Relaxed structures from a DFT study of Al(CH3) adsorbed on Al-terminated γ-TiAl(110) precovered with 11.0 C per nm²

They can include metastable forms and reference structures, such as a clean host or a free molecule. Learned potentials proposed many of the starting structures, and made any amorphous part.

A slab (Al48C15Ti36), relaxed in rev-vdW-DF2 with the first 48 atoms held:
99
Lattice="12.1905 0 0 -4.0635 11.2331 0 0 0 22.5" pbc="T T F"
Al 0 1.404 6
Al 4.064 1.404 6
Al 8.127 1.404 6
Al 0 4.212 6
Al 4.064 4.212 6
Al 8.127 4.212 6
Al 0 7.021 6
Al 4.064 7.021 6
Al 8.127 7.021 6
Al 0 9.829 6
Al 4.064 9.829 6
Al 8.127 9.829 6
Ti 2.032 0 7.404
Ti 6.095 0 7.404
Ti 10.159 0 7.404
Ti 2.032 2.808 7.404
Ti 6.095 2.808 7.404
Ti 10.159 2.808 7.404
Ti -2.032 5.617 7.404
Ti 2.032 5.617 7.404
Ti 6.095 5.617 7.404
Ti -2.032 8.425 7.404
Ti 2.032 8.425 7.404
Ti 6.095 8.425 7.404
Al 0 1.404 8.808
Al 4.064 1.404 8.808
Al 8.127 1.404 8.808
Al 0 4.212 8.808
Al 4.064 4.212 8.808
Al 8.127 4.212 8.808
Al 0 7.021 8.808
Al 4.064 7.021 8.808
Al 8.127 7.021 8.808
Al 0 9.829 8.808
Al 4.064 9.829 8.808
Al 8.127 9.829 8.808
Ti 2.032 0 10.212
Ti 6.095 0 10.212
Ti 10.159 0 10.212
Ti 2.032 2.808 10.212
Ti 6.095 2.808 10.212
Ti 10.159 2.808 10.212
Ti -2.032 5.617 10.212
Ti 2.032 5.617 10.212
Ti 6.095 5.617 10.212
Ti -2.032 8.425 10.212
Ti 2.032 8.425 10.212
Ti 6.095 8.425 10.212
Al 0.061 1.587 11.524
Al 8.154 4.198 11.52
Al 8.082 7.078 11.523
Al 8.077 9.822 11.492
Al 4.092 1.342 11.584
Al 8.245 1.36 11.617
Al 4.13 4.186 11.583
Al -0.045 9.878 11.565
Al 4.131 6.975 11.669
Al 4.129 9.758 11.653
Al -0.266 7.034 11.774
Al -0.195 4.298 11.996
Ti 2.217 2.645 12.934
Ti 6.207 2.802 12.991
Ti 6.336 5.591 13.07
Ti 1.767 8.485 13.096
Ti -2.409 11.088 13.111
Ti 6.319 8.569 13.216
Ti 2.3 11.173 13.172
Ti 10.836 0.405 13.32
Ti 2.381 5.651 13.447
Ti 9.601 5.815 13.365
Ti 9.683 2.985 13.513
C 7.844 9.954 13.531
C 0.644 10.117 13.468
C 0.469 1.525 13.619
C 7.96 4.127 13.574
C 4.354 6.146 13.585
C 7.768 7.07 13.591
C 3.45 9.466 13.599
C -1.352 7.488 13.823
C -0.993 4.412 14.087
Ti 9.094 8.496 14.178
Al 4.011 0.642 14.348
C 9.165 1.081 14.375
Al 4.349 4.163 14.422
C 5.84 1.468 14.477
C 2.375 3.878 14.485
Al -0.097 6.177 14.545
C 1.652 7.12 14.617
Al -0.549 9.133 14.611
Al 3.806 7.737 14.709
Al 4.757 10.365 14.717
Al 0.454 3.201 14.829
C -1.694 10.693 15.009
Al 7.591 1.912 15.301
C 5.552 8.598 15.348
Al 7.156 4.442 15.487
Al 7.026 7.131 15.533
Al 0.778 0.598 15.598
Al 7.232 9.732 15.719

A slab (Al48C15Ti36), relaxed in rev-vdW-DF2 with the first 48 atoms held:
99
Lattice="12.1905 0 0 -4.0635 11.2331 0 0 0 22.5" pbc="T T F"
Al 0 1.404 6
Al 4.064 1.404 6
Al 8.127 1.404 6
Al 0 4.212 6
Al 4.064 4.212 6
Al 8.127 4.212 6
Al 0 7.021 6
Al 4.064 7.021 6
Al 8.127 7.021 6
Al 0 9.829 6
Al 4.064 9.829 6
Al 8.127 9.829 6
Ti 2.032 0 7.404
Ti 6.095 0 7.404
Ti 10.159 0 7.404
Ti 2.032 2.808 7.404
Ti 6.095 2.808 7.404
Ti 10.159 2.808 7.404
Ti -2.032 5.617 7.404
Ti 2.032 5.617 7.404
Ti 6.095 5.617 7.404
Ti -2.032 8.425 7.404
Ti 2.032 8.425 7.404
Ti 6.095 8.425 7.404
Al 0 1.404 8.808
Al 4.064 1.404 8.808
Al 8.127 1.404 8.808
Al 0 4.212 8.808
Al 4.064 4.212 8.808
Al 8.127 4.212 8.808
Al 0 7.021 8.808
Al 4.064 7.021 8.808
Al 8.127 7.021 8.808
Al 0 9.829 8.808
Al 4.064 9.829 8.808
Al 8.127 9.829 8.808
Ti 2.032 0 10.212
Ti 6.095 0 10.212
Ti 10.159 0 10.212
Ti 2.032 2.808 10.212
Ti 6.095 2.808 10.212
Ti 10.159 2.808 10.212
Ti -2.032 5.617 10.212
Ti 2.032 5.617 10.212
Ti 6.095 5.617 10.212
Ti -2.032 8.425 10.212
Ti 2.032 8.425 10.212
Ti 6.095 8.425 10.212
Al 8.235 9.828 11.436
Al 0.077 1.514 11.464
Al -0.093 6.936 11.525
Al 4.074 1.326 11.59
Al 8.128 1.342 11.581
Al 0.002 4.303 11.645
Al 8.116 6.888 11.555
Al 4.013 7.102 11.551
Al -0.095 9.922 11.621
Al 8.134 4.063 11.661
Al 4.057 4.383 11.701
Al 4.152 9.766 11.83
C -0.508 8.352 12.918
C 4.139 2.792 12.988
Ti 1.642 8.32 13.024
Ti 10.749 0.099 13.101
Ti 2.053 2.735 13.075
Ti 6.694 8.518 13.148
Ti 10.583 2.825 13.247
Ti 9.844 5.435 13.188
C 3.738 5.96 13.226
Ti 2.142 11.031 13.204
Ti 1.545 0.05 13.291
Ti 6.139 2.993 13.29
Ti -2.579 8.289 13.398
C 0.173 1.581 13.543
Ti 5.784 6.11 13.468
C 8.194 9.875 13.484
C 8.048 6.802 13.627
C -0.438 4.718 13.722
Ti 1.72 5.469 13.691
C 8.752 3.667 13.847
C 3.254 9.445 13.755
Al 4.226 1.282 14.388
C 6.324 1.347 14.439
Al -0.329 9.81 14.382
Al 4.016 4.28 14.505
Al -0.412 6.91 14.545
Al 8.248 1.78 14.603
C 5.912 4.543 14.607
Al 3.594 7.554 14.595
C 1.562 7.152 14.726
Al 4.909 9.927 14.701
C 9.748 0.552 14.833
C 2.189 3.842 14.838
C 5.591 7.992 14.849
Al 7.769 5.024 14.968
Al 0.332 3.428 15.141
Al 11.628 1.022 15.518
Al -3.362 9.861 15.541
Al 7.471 7.509 15.611

A slab (Al48C15Ti36), relaxed in rev-vdW-DF2 with the first 48 atoms held:
99
Lattice="12.1905 0 0 -4.0635 11.2331 0 0 0 22.5" pbc="T T F"
Al 0 1.404 6
Al 4.064 1.404 6
Al 8.127 1.404 6
Al 0 4.212 6
Al 4.064 4.212 6
Al 8.127 4.212 6
Al 0 7.021 6
Al 4.064 7.021 6
Al 8.127 7.021 6
Al 0 9.829 6
Al 4.064 9.829 6
Al 8.127 9.829 6
Ti 2.032 0 7.404
Ti 6.095 0 7.404
Ti 10.159 0 7.404
Ti 2.032 2.808 7.404
Ti 6.095 2.808 7.404
Ti 10.159 2.808 7.404
Ti -2.032 5.617 7.404
Ti 2.032 5.617 7.404
Ti 6.095 5.617 7.404
Ti -2.032 8.425 7.404
Ti 2.032 8.425 7.404
Ti 6.095 8.425 7.404
Al 0 1.404 8.808
Al 4.064 1.404 8.808
Al 8.127 1.404 8.808
Al 0 4.212 8.808
Al 4.064 4.212 8.808
Al 8.127 4.212 8.808
Al 0 7.021 8.808
Al 4.064 7.021 8.808
Al 8.127 7.021 8.808
Al 0 9.829 8.808
Al 4.064 9.829 8.808
Al 8.127 9.829 8.808
Ti 2.032 0 10.212
Ti 6.095 0 10.212
Ti 10.159 0 10.212
Ti 2.032 2.808 10.212
Ti 6.095 2.808 10.212
Ti 10.159 2.808 10.212
Ti -2.032 5.617 10.212
Ti 2.032 5.617 10.212
Ti 6.095 5.617 10.212
Ti -2.032 8.425 10.212
Ti 2.032 8.425 10.212
Ti 6.095 8.425 10.212
Al 8.217 9.818 11.417
Al 0.066 1.551 11.463
Al -0.078 6.923 11.488
Al 8.118 6.91 11.545
Al 8.127 1.349 11.57
Al 4.035 1.413 11.609
Al 4.029 7.034 11.554
Al 8.08 4.08 11.695
Al 4.017 4.247 11.726
Al -0.008 4.329 11.663
Al -0.057 9.972 11.72
Al 4.187 9.757 11.789
Ti 1.775 8.263 12.841
C -0.412 8.307 12.873
Ti 10.797 0.14 13.097
Ti 9.864 5.45 13.091
Ti 6.694 8.532 13.147
Ti 2.278 11.12 13.114
Ti 1.589 0.02 13.187
C 3.928 2.647 13.237
Ti 5.968 2.772 13.245
Ti 1.864 2.901 13.17
Ti 5.818 6.043 13.364
C 3.734 6.08 13.384
Ti -2.505 8.348 13.386
C 0.23 1.52 13.543
Ti 10.834 2.906 13.54
C 8.204 9.889 13.473
C 8.081 6.838 13.612
C 3.267 9.521 13.738
C 8.921 3.755 13.764
C -0.291 4.715 13.788
Ti 1.816 5.641 13.981
Al 4.047 0.839 14.333
Al 8.313 1.847 14.284
C 5.982 4.401 14.454
Al -0.479 6.789 14.466
Al 4.053 4.224 14.583
Al 0.229 9.359 14.588
Al 3.656 7.694 14.662
Al 4.951 10.043 14.685
C 9.776 0.664 14.813
C 1.377 7.522 14.832
C -1.334 10.577 14.794
Al 7.809 5.035 14.871
C 5.653 8.108 14.871
C 2.216 4.005 15.073
Al 0.396 3.582 15.452
Al 11.606 1.032 15.591
Al 7.558 7.585 15.558
Al -3.156 10.079 15.582

A slab (Al49C16H3Ti36), relaxed in rev-vdW-DF2 with the first 48 atoms held:
104
Lattice="12.1905 0 0 -4.0635 11.2331 0 0 0 25" pbc="T T F"
Al 0 1.404 6
Al 4.064 1.404 6
Al 8.127 1.404 6
Al 0 4.212 6
Al 4.064 4.212 6
Al 8.127 4.212 6
Al 0 7.021 6
Al 4.064 7.021 6
Al 8.127 7.021 6
Al 0 9.829 6
Al 4.064 9.829 6
Al 8.127 9.829 6
Ti 2.032 0 7.404
Ti 6.095 0 7.404
Ti 10.159 0 7.404
Ti 2.032 2.808 7.404
Ti 6.095 2.808 7.404
Ti 10.159 2.808 7.404
Ti -2.032 5.617 7.404
Ti 2.032 5.617 7.404
Ti 6.095 5.617 7.404
Ti -2.032 8.425 7.404
Ti 2.032 8.425 7.404
Ti 6.095 8.425 7.404
Al 0 1.404 8.808
Al 4.064 1.404 8.808
Al 8.127 1.404 8.808
Al 0 4.212 8.808
Al 4.064 4.212 8.808
Al 8.127 4.212 8.808
Al 0 7.021 8.808
Al 4.064 7.021 8.808
Al 8.127 7.021 8.808
Al 0 9.829 8.808
Al 4.064 9.829 8.808
Al 8.127 9.829 8.808
Ti 2.032 0 10.212
Ti 6.095 0 10.212
Ti 10.159 0 10.212
Ti 2.032 2.808 10.212
Ti 6.095 2.808 10.212
Ti 10.159 2.808 10.212
Ti -2.032 5.617 10.212
Ti 2.032 5.617 10.212
Ti 6.095 5.617 10.212
Ti -2.032 8.425 10.212
Ti 2.032 8.425 10.212
Ti 6.095 8.425 10.212
Al -0.039 1.535 11.502
Al 4.128 4.134 11.544
Al 8.179 4.226 11.498
Al -0.036 7.041 11.5
Al 7.996 9.77 11.515
Al 8.258 1.318 11.622
Al 4.091 1.373 11.625
Al 4.114 6.981 11.631
Al 8.065 7.047 11.561
Al 4.08 9.778 11.667
Al -0.062 9.88 11.715
Al -0.036 4.355 11.848
Ti 2.039 2.59 12.871
Ti 6.287 5.486 13.095
Ti 10.541 0.326 13.208
Ti 10.067 3.044 13.201
Ti 1.831 8.445 13.162
Ti 6.074 8.444 13.212
Ti -2.698 11.095 13.2
Ti 2.242 11.21 13.222
Ti 9.77 5.789 13.385
Ti 7.082 2.717 13.532
C 8.367 4.303 13.51
C 7.662 9.925 13.544
C 0.122 1.584 13.595
C 4.668 6.58 13.594
C 7.625 6.997 13.568
C 3.491 9.515 13.624
C 8.634 1.331 13.71
Ti 2.919 5.532 13.69
C 0.62 9.993 13.679
C -0.728 4.551 13.939
Ti 8.947 8.407 13.948
Al 4.5 3.232 14.241
Al 3.895 0.549 14.377
C 5.604 1.554 14.533
C 2.547 3.646 14.452
Al 0.054 6.316 14.527
C 1.889 6.998 14.584
C -1.555 7.448 14.722
Al -0.808 9.252 14.785
Al 0.507 3.269 14.889
Al 3.798 7.852 14.851
Al 4.583 10.47 15.012
C -1.867 10.906 15.022
Al 7.899 4.522 15.466
Al 6.813 7.083 15.503
C 5.506 8.626 15.534
Al 0.541 0.766 15.641
Al 7.114 9.839 15.575
Al 7.417 1.41 15.699
Al 9.436 6.769 16.23
C -2.054 6.759 18.071
H -1.202 6.066 18.167
H -1.701 7.763 18.356
H 9.372 6.446 18.796

A slab (Al49C16H3Ti36), relaxed in rev-vdW-DF2 with the first 48 atoms held:
104
Lattice="12.1905 0 0 -4.0635 11.2331 0 0 0 25" pbc="T T F"
Al 0 1.404 6
Al 4.064 1.404 6
Al 8.127 1.404 6
Al 0 4.212 6
Al 4.064 4.212 6
Al 8.127 4.212 6
Al 0 7.021 6
Al 4.064 7.021 6
Al 8.127 7.021 6
Al 0 9.829 6
Al 4.064 9.829 6
Al 8.127 9.829 6
Ti 2.032 0 7.404
Ti 6.095 0 7.404
Ti 10.159 0 7.404
Ti 2.032 2.808 7.404
Ti 6.095 2.808 7.404
Ti 10.159 2.808 7.404
Ti -2.032 5.617 7.404
Ti 2.032 5.617 7.404
Ti 6.095 5.617 7.404
Ti -2.032 8.425 7.404
Ti 2.032 8.425 7.404
Ti 6.095 8.425 7.404
Al 0 1.404 8.808
Al 4.064 1.404 8.808
Al 8.127 1.404 8.808
Al 0 4.212 8.808
Al 4.064 4.212 8.808
Al 8.127 4.212 8.808
Al 0 7.021 8.808
Al 4.064 7.021 8.808
Al 8.127 7.021 8.808
Al 0 9.829 8.808
Al 4.064 9.829 8.808
Al 8.127 9.829 8.808
Ti 2.032 0 10.212
Ti 6.095 0 10.212
Ti 10.159 0 10.212
Ti 2.032 2.808 10.212
Ti 6.095 2.808 10.212
Ti 10.159 2.808 10.212
Ti -2.032 5.617 10.212
Ti 2.032 5.617 10.212
Ti 6.095 5.617 10.212
Ti -2.032 8.425 10.212
Ti 2.032 8.425 10.212
Ti 6.095 8.425 10.212
Al 8.116 4.216 11.446
Al 8.125 1.355 11.465
Al -0.019 7.005 11.523
Al 4.066 9.761 11.49
Al 4.216 4.189 11.579
Al 4.093 6.94 11.583
Al 8.083 7.12 11.581
Al -0.114 1.443 11.675
Al 4.2 1.416 11.715
Al 0.058 9.783 11.685
Al 8.053 9.833 11.668
Al -0.14 4.288 11.78
Ti 6.318 5.503 13.033
Ti 9.775 2.831 13.132
Ti 2.19 8.309 13.145
Ti 2.338 5.105 13.181
Ti 5.954 8.388 13.168
Ti 2.313 11.142 13.157
Ti 6.521 2.695 13.251
Ti 9.574 5.697 13.346
Ti 5.719 11.223 13.387
C 8.075 1.356 13.465
C 8.04 4.227 13.454
C 3.885 9.619 13.454
C 11.351 1.465 13.622
C 4.391 4.723 13.637
C 7.654 6.996 13.585
C 0.816 9.704 13.655
C 7.386 9.821 13.683
C 4.861 1.487 13.754
C -0.988 4.355 13.78
Ti -3.372 11.224 13.921
Al 3.666 0.013 14.143
Al 3.517 2.893 14.127
Ti 0.409 2.96 14.135
C 1.967 6.653 14.347
Ti 8.955 8.426 14.279
Al 4.077 6.62 14.534
Al 0.046 5.92 14.619
Al -0.58 8.744 14.592
C -1.551 7.101 14.706
C -1.924 10.155 14.711
Al 4.306 9.578 15.335
Al 8.397 1.569 15.422
C 5.343 7.907 15.434
Al 7.865 4.256 15.472
Al 7.028 6.832 15.53
Al 6.819 9.538 15.649
Al 11.116 1.208 15.697
C 5.503 11.142 15.69
Al 10.553 3.834 15.755
Al 9.716 6.341 16.345
C -2.247 6.882 18.23
H -2.534 7.938 18.354
H -1.2 6.765 18.548
H 9.317 6.275 18.9

A slab (Al49C16H3Ti36), relaxed in rev-vdW-DF2 with the first 48 atoms held:
104
Lattice="12.1905 0 0 -4.0635 11.2331 0 0 0 25" pbc="T T F"
Al 0 1.404 6
Al 4.064 1.404 6
Al 8.127 1.404 6
Al 0 4.212 6
Al 4.064 4.212 6
Al 8.127 4.212 6
Al 0 7.021 6
Al 4.064 7.021 6
Al 8.127 7.021 6
Al 0 9.829 6
Al 4.064 9.829 6
Al 8.127 9.829 6
Ti 2.032 0 7.404
Ti 6.095 0 7.404
Ti 10.159 0 7.404
Ti 2.032 2.808 7.404
Ti 6.095 2.808 7.404
Ti 10.159 2.808 7.404
Ti -2.032 5.617 7.404
Ti 2.032 5.617 7.404
Ti 6.095 5.617 7.404
Ti -2.032 8.425 7.404
Ti 2.032 8.425 7.404
Ti 6.095 8.425 7.404
Al 0 1.404 8.808
Al 4.064 1.404 8.808
Al 8.127 1.404 8.808
Al 0 4.212 8.808
Al 4.064 4.212 8.808
Al 8.127 4.212 8.808
Al 0 7.021 8.808
Al 4.064 7.021 8.808
Al 8.127 7.021 8.808
Al 0 9.829 8.808
Al 4.064 9.829 8.808
Al 8.127 9.829 8.808
Ti 2.032 0 10.212
Ti 6.095 0 10.212
Ti 10.159 0 10.212
Ti 2.032 2.808 10.212
Ti 6.095 2.808 10.212
Ti 10.159 2.808 10.212
Ti -2.032 5.617 10.212
Ti 2.032 5.617 10.212
Ti 6.095 5.617 10.212
Ti -2.032 8.425 10.212
Ti 2.032 8.425 10.212
Ti 6.095 8.425 10.212
Al 8.212 1.318 11.509
Al -0.106 1.453 11.501
Al 8.173 4.223 11.467
Al -0.023 7.004 11.529
Al 7.963 9.74 11.512
Al 4.128 4.237 11.57
Al 8.063 7.061 11.579
Al 4.082 9.754 11.591
Al 4.079 6.918 11.652
Al 4.315 1.449 11.784
Al -0.091 4.294 11.844
Al -0.02 9.887 11.773
Ti 1.941 2.372 12.877
Ti 6.366 5.439 13.095
Ti 10.351 0.235 13.177
Ti 9.971 2.99 13.198
Ti 1.875 8.383 13.181
Ti 6.068 8.484 13.231
Ti -2.822 11.017 13.23
Ti 2.33 11.187 13.244
Ti 6.9 2.687 13.361
Ti 2.284 5.253 13.384
C 4.329 5.485 13.411
Ti 9.67 5.756 13.401
C 8.421 1.286 13.486
C 8.266 4.249 13.475
C 3.735 9.167 13.484
C -0.015 1.485 13.598
C 7.628 6.981 13.597
C 7.533 9.863 13.573
C 0.678 9.92 13.773
C 5.119 1.688 13.88
C -0.791 4.514 13.916
Ti 8.894 8.399 14.149
Al 3.761 0.389 14.315
Al 4.28 3.492 14.305
C 2.317 3.481 14.456
C 1.848 6.857 14.513
Al -0.027 6.261 14.577
Al 3.87 7.227 14.603
C -1.6 7.381 14.8
Al -0.787 9.147 14.808
Al 0.346 3.136 14.858
C -1.971 10.744 15.021
Al 4.356 9.94 15.215
Al 8.344 1.345 15.475
Al 8.047 4.27 15.477
Al 6.925 6.894 15.533
C 5.427 8.211 15.468
Al 0.453 0.616 15.696
Al 6.95 9.683 15.655
Al 9.466 6.577 16.295
H -1.091 5.767 18.121
C -1.96 6.445 18.105
H -1.618 7.432 18.457
H 9.498 6.059 18.83

A slab (Al49C16H3Ti36), relaxed in rev-vdW-DF2 with the first 48 atoms held:
104
Lattice="12.1905 0 0 -4.0635 11.2331 0 0 0 25" pbc="T T F"
Al 0 1.404 6
Al 4.064 1.404 6
Al 8.127 1.404 6
Al 0 4.212 6
Al 4.064 4.212 6
Al 8.127 4.212 6
Al 0 7.021 6
Al 4.064 7.021 6
Al 8.127 7.021 6
Al 0 9.829 6
Al 4.064 9.829 6
Al 8.127 9.829 6
Ti 2.032 0 7.404
Ti 6.095 0 7.404
Ti 10.159 0 7.404
Ti 2.032 2.808 7.404
Ti 6.095 2.808 7.404
Ti 10.159 2.808 7.404
Ti -2.032 5.617 7.404
Ti 2.032 5.617 7.404
Ti 6.095 5.617 7.404
Ti -2.032 8.425 7.404
Ti 2.032 8.425 7.404
Ti 6.095 8.425 7.404
Al 0 1.404 8.808
Al 4.064 1.404 8.808
Al 8.127 1.404 8.808
Al 0 4.212 8.808
Al 4.064 4.212 8.808
Al 8.127 4.212 8.808
Al 0 7.021 8.808
Al 4.064 7.021 8.808
Al 8.127 7.021 8.808
Al 0 9.829 8.808
Al 4.064 9.829 8.808
Al 8.127 9.829 8.808
Ti 2.032 0 10.212
Ti 6.095 0 10.212
Ti 10.159 0 10.212
Ti 2.032 2.808 10.212
Ti 6.095 2.808 10.212
Ti 10.159 2.808 10.212
Ti -2.032 5.617 10.212
Ti 2.032 5.617 10.212
Ti 6.095 5.617 10.212
Ti -2.032 8.425 10.212
Ti 2.032 8.425 10.212
Ti 6.095 8.425 10.212
Al -0.104 1.452 11.468
Al 8.168 4.181 11.516
Al -0.018 7.01 11.543
Al 7.979 9.713 11.481
Al 8.172 1.392 11.567
Al 4.12 4.194 11.572
Al 8.088 7.029 11.573
Al 4.09 9.884 11.6
Al 4.241 1.428 11.696
Al 4.075 6.816 11.685
Al -0.072 4.295 11.8
Al -0.004 9.866 11.763
Ti 1.917 2.336 12.872
C 3.927 8.396 12.941
Ti 10.358 0.186 13.086
Ti 6.404 5.376 13.137
Ti 6.135 8.357 13.109
Ti 6.231 0.078 13.232
Ti 10.071 3.004 13.16
Ti 1.895 8.289 13.182
Ti -2.84 11.006 13.184
Ti 2.24 5.114 13.389
C 4.345 5.268 13.428
Ti 9.689 5.801 13.428
C 8.592 1.343 13.546
C 7.54 9.844 13.545
C -0.048 1.458 13.571
C 8.358 4.239 13.551
C 7.699 6.962 13.621
C 5.126 1.711 13.815
Ti 7.112 2.662 13.813
C 0.708 9.923 13.773
C -0.731 4.517 13.9
Al 3.698 0.405 14.252
Al 4.246 3.425 14.345
Ti 8.865 8.46 14.308
C 2.292 3.362 14.511
C 1.871 6.774 14.492
Al 3.928 6.945 14.526
Al -0.019 6.26 14.586
Al 4.056 9.59 14.657
C -1.589 7.39 14.84
Al -0.756 9.137 14.812
Al 0.328 3.091 14.868
C -2.006 10.668 14.989
C 5.316 8.171 15.321
Al 8.506 0.787 15.442
Al 7.993 4.517 15.543
Al 6.904 7.006 15.536
Al 6.582 9.822 15.512
Al 0.419 0.538 15.648
Al 9.473 6.611 16.355
C -1.994 6.574 18.188
H -1.141 5.88 18.266
H -1.64 7.573 18.487
H 9.439 6.248 18.916

A slab (Al49C16H3Ti36), relaxed in rev-vdW-DF2 with the first 48 atoms held:
104
Lattice="12.1905 0 0 -4.0635 11.2331 0 0 0 25" pbc="T T F"
Al 0 1.404 6
Al 4.064 1.404 6
Al 8.127 1.404 6
Al 0 4.212 6
Al 4.064 4.212 6
Al 8.127 4.212 6
Al 0 7.021 6
Al 4.064 7.021 6
Al 8.127 7.021 6
Al 0 9.829 6
Al 4.064 9.829 6
Al 8.127 9.829 6
Ti 2.032 0 7.404
Ti 6.095 0 7.404
Ti 10.159 0 7.404
Ti 2.032 2.808 7.404
Ti 6.095 2.808 7.404
Ti 10.159 2.808 7.404
Ti -2.032 5.617 7.404
Ti 2.032 5.617 7.404
Ti 6.095 5.617 7.404
Ti -2.032 8.425 7.404
Ti 2.032 8.425 7.404
Ti 6.095 8.425 7.404
Al 0 1.404 8.808
Al 4.064 1.404 8.808
Al 8.127 1.404 8.808
Al 0 4.212 8.808
Al 4.064 4.212 8.808
Al 8.127 4.212 8.808
Al 0 7.021 8.808
Al 4.064 7.021 8.808
Al 8.127 7.021 8.808
Al 0 9.829 8.808
Al 4.064 9.829 8.808
Al 8.127 9.829 8.808
Ti 2.032 0 10.212
Ti 6.095 0 10.212
Ti 10.159 0 10.212
Ti 2.032 2.808 10.212
Ti 6.095 2.808 10.212
Ti 10.159 2.808 10.212
Ti -2.032 5.617 10.212
Ti 2.032 5.617 10.212
Ti 6.095 5.617 10.212
Ti -2.032 8.425 10.212
Ti 2.032 8.425 10.212
Ti 6.095 8.425 10.212
Al 8.17 9.827 11.439
Al 0.052 1.571 11.453
Al 4.044 4.229 11.525
Al 8.087 6.923 11.521
Al 3.999 1.369 11.586
Al 0.002 4.272 11.551
Al 8.119 4.147 11.71
Al -0.061 7.032 11.701
Al 4.084 7.047 11.654
Al -0.177 9.891 11.674
Al 4.097 9.794 11.78
Al 8.32 1.373 11.857
Ti 2.06 2.79 12.976
Ti 5.836 2.854 12.987
Ti 2.108 5.725 13.142
Ti 6.103 5.659 13.09
Ti 1.713 8.648 13.067
Ti 6.492 8.606 13.136
Ti 1.602 0.04 13.21
Ti 10.886 0.251 13.171
Ti 6.267 0.053 13.307
Ti 10.338 2.954 13.269
Ti -2.825 8.233 13.476
C 8.123 9.881 13.487
C 0.145 1.744 13.559
C 4.055 6.348 13.612
C 0.734 7.024 13.606
C 7.739 6.971 13.578
C 0.499 10.236 13.607
C 7.432 4.016 13.712
C 3.32 9.636 13.823
C 9.189 1.211 13.964
Al 4.053 1.001 14.393
C 2.055 4.137 14.438
Al 4.002 4.45 14.497
C -1.458 4.526 14.531
Ti 8.77 5.327 14.463
C 5.937 1.589 14.581
Al -0.723 6.373 14.638
Al 4.113 7.996 14.605
Al 4.852 10.532 14.605
Al 7.781 2.284 14.792
Al -0.853 9.662 14.921
Al 0.249 3.502 14.961
C 2.376 0.225 15.092
C -1.736 7.935 15.187
C 5.769 8.8 15.199
Al 6.95 7.197 15.54
Al 7.5 9.851 15.53
Al 0.62 1.028 15.62
Al 6.389 4.324 15.655
Al 9.2 8.054 16.668
C -2.518 7.878 18.568
H -2.062 6.894 18.763
H -1.778 8.646 18.851
H 8.802 7.988 19.231

A slab (Al48C15Ti36), relaxed in rev-vdW-DF2 with the first 48 atoms held:
99
Lattice="12.1905 0 0 -4.0635 11.2331 0 0 0 25" pbc="T T F"
Al 0 1.404 6
Al 4.064 1.404 6
Al 8.127 1.404 6
Al 0 4.212 6
Al 4.064 4.212 6
Al 8.127 4.212 6
Al 0 7.021 6
Al 4.064 7.021 6
Al 8.127 7.021 6
Al 0 9.829 6
Al 4.064 9.829 6
Al 8.127 9.829 6
Ti 2.032 0 7.404
Ti 6.095 0 7.404
Ti 10.159 0 7.404
Ti 2.032 2.808 7.404
Ti 6.095 2.808 7.404
Ti 10.159 2.808 7.404
Ti -2.032 5.617 7.404
Ti 2.032 5.617 7.404
Ti 6.095 5.617 7.404
Ti -2.032 8.425 7.404
Ti 2.032 8.425 7.404
Ti 6.095 8.425 7.404
Al 0 1.404 8.808
Al 4.064 1.404 8.808
Al 8.127 1.404 8.808
Al 0 4.212 8.808
Al 4.064 4.212 8.808
Al 8.127 4.212 8.808
Al 0 7.021 8.808
Al 4.064 7.021 8.808
Al 8.127 7.021 8.808
Al 0 9.829 8.808
Al 4.064 9.829 8.808
Al 8.127 9.829 8.808
Ti 2.032 0 10.212
Ti 6.095 0 10.212
Ti 10.159 0 10.212
Ti 2.032 2.808 10.212
Ti 6.095 2.808 10.212
Ti 10.159 2.808 10.212
Ti -2.032 5.617 10.212
Ti 2.032 5.617 10.212
Ti 6.095 5.617 10.212
Ti -2.032 8.425 10.212
Ti 2.032 8.425 10.212
Ti 6.095 8.425 10.212
Al 8.123 4.183 11.441
Al 8.137 1.353 11.462
Al 8.089 7.1 11.538
Al 4.082 9.755 11.483
Al 4.238 4.186 11.584
Al 4.099 6.936 11.579
Al 8.063 9.823 11.617
Al 4.218 1.418 11.738
Al -0.104 1.461 11.658
Al 0.107 9.813 11.702
Al -0.124 4.298 11.784
Al -0.277 7.068 11.883
Ti 6.364 5.472 13.035
Ti 9.801 2.798 13.149
Ti 6.017 8.357 13.148
Ti 2.389 5.133 13.184
Ti 2.263 8.328 13.174
Ti 2.376 11.154 13.171
Ti 6.576 2.68 13.305
Ti 9.619 5.663 13.251
C 3.955 9.623 13.446
Ti 5.778 11.194 13.367
C 8.138 1.334 13.465
C 8.059 4.193 13.45
C 11.425 1.439 13.619
C 4.445 4.715 13.638
C 7.744 6.971 13.556
C 7.468 9.805 13.623
C 0.91 9.752 13.674
C 4.899 1.506 13.771
C -0.987 4.319 13.774
Ti -3.277 11.219 13.813
C -1.28 7.195 13.894
Ti 9.083 8.42 14.048
Al 3.558 2.91 14.15
Al 3.737 0.03 14.192
Ti 0.43 2.986 14.164
C 2.061 6.666 14.363
Al 4.135 6.59 14.548
Al 0.095 5.92 14.569
Al -0.479 8.768 14.565
C -1.872 10.16 14.717
Al 4.414 9.543 15.318
Al 8.409 1.502 15.439
C 5.445 7.867 15.352
Al 7.957 4.261 15.49
Al 7.163 6.832 15.526
Al 6.959 9.488 15.596
Al 11.126 1.265 15.652
C 5.621 11.096 15.652
Al 10.587 3.959 15.77
